Simulation summary

According to HSE, a (010) slab of ZrTiTe₃ (zirconium titanium telluride) in P2₁/m, no. 11 (7.6 Å thick film) (remark: doubtful: this k-mesh is coarse for a metal) has an electron affinity (EA) of 4.5 eV.

At the TPSSh level, a neutral Ti vacancy in Li2TiN2 in P-3m1 (45-atom cell) (remark: doubtful: the moment doesn't fit the electron count, so bands are partly filled on this k-mesh) shows a calculated largest energy gap near the Fermi level of 1.054 eV, a calculated energy of the lowest unoccupied state relative to the highest occupied state of 0.000 eV, a net spin magnetisation per cell of 3 μ_B and a maximum site-projected spin moment of 0.351 μ_B.

At the r²SCAN+SOC level, Y substituting for Pd in PdIn in Pm-3m (1 in 16) shows an average DOS within approximately ±0.4 eV of the Fermi level of 0.398 states/eV per atom.

According to r²SCAN, TaNiSi (tantalum nickel silicide) in Pnma, no. 62 has a bulk modulus of 238 GPa.